When H at the Mo(110)/Ru(0001) coincidence interface (1 solute per 1.05 nm², 15:16 surface unit cell match, twist angle 24.7°, Ru strain 3% and 0.9%) is calculated with DFT-r2SCAN (remark: not checked against measurements; an idealized interface, with no sites tried inside the Ru), the segregation energy from an interstitial site in bulk Mo (negative if bound) (most stable site) is -0.51 eV.
We ran DFT-r2SCAN on B at the Σ17 (530)[001] symmetrical tilt grain boundary in body-centred cubic Mo (lowest-energy interstitial site, one solute atom per 0.87 nm²) (remark: this method missed its lab check) and found that its segregation energy from an interstitial site in bulk Mo (negative if bound) is -3.23 eV.
We ran DFT-r2SCAN on H segregant at the N-terminated Mo(110)/WC-type TaN(0001) coincidence interface (one solute per 1.05 nm² of interface, lattice-matched at 15:14 surface cells with a 0.4° twist, mismatch strain of 1.4% and -0.7% taken up by TaN) (remark: not checked against measurements; an idealized interface, with no sites tried inside the TaN) and found that its segregation energy from an interstitial site in bulk Mo (negative if bound) (most stable site) is -0.83 eV.
When N at the Mo(110)/β-Si3N4(0001) coincidence interface (preferred interstitial site, one solute in every 1.05 nm², 15:2 surface cells coincident, 19.5° twist, Si3N4 lattice strained by 3.6% and 1.5%) is calculated with DFT-r2SCAN (remark: not checked against measurements; an idealized interface, with no sites tried inside the Si3N4), the segregation energy from an interstitial site in bulk Mo (negative if bound) is -2.03 eV.
When B at the Mo/TiN coincidence phase boundary, (110) plane of Mo against the N-terminated (111) plane of TiN (one solute per 0.98 nm² of interface, lattice-matched at 14:13 surface cells with a 0.8° twist, mismatch strain of 0.2% and -2.7% taken up by TiN) is calculated with DFT-r2SCAN (remark: not checked against measurements; an idealized interface, with no sites tried inside the TiN), the segregation energy from an interstitial site in bulk Mo (negative if bound) (most stable site) is -1.64 eV.